Calculated properties

With rev-vdW-DF2//r2SCAN+rVV10, we obtain for initially unpassivated molybdenum (100) surface with fluorine adsorbed to an areal density of 5.1 atoms/nm² (0.79 nm^2 surface supercell) (remark: r2SCAN+rVV10 missed its lab check on level shifts; r2SCAN+rVV10's magnetism here may be an artefact) a surface work function of 4.91 eV and a Δφ vs. the unmodified surface of 0.55 eV.

Calculations on atomic silicon adsorbed as a layer on Ru(101̄1) (cell cross-section 0.93 nm^2) with rev-vdW-DF2 yield a work function for an areal density of 9.7 adsorbates per nm² of 5.10 eV, an average Bader charge per adsorbate at a coverage of 9.7 nm⁻² of 0.34 e, a work function for an areal density of 11.9 adsorbates per nm² of 5.18 eV, an average Bader charge per adsorbate at a coverage of 11.9 nm⁻² of 0.30 e, a work function for an areal density of 15.1 adsorbates per nm² of 5.04 eV and an average Bader charge per adsorbate at a coverage of 15.1 nm⁻² of 0.25 e.

With PBEsol on rescaled r2SCAN geometries, we obtain for a self-supporting film (orientation (111), thickness 1.24 nm) of Cu (copper) (Fm3̄m, cubic) (slab of 6 atomic layers, ordered N adlayer (9 atoms/nm²) on the top surface) (remark: this method missed its lab check on elements' work functions) a mean work function φ (upper and lower surfaces) of 5.76 eV.